- rutile SnO2 in P42/mnm, +2.25% shear strain between [110] and [001]: LAK calculated Eg 1.92 eV [experiment: unstrained SnO2 (P42/mnm): band gap 3.5 eV (approximate)]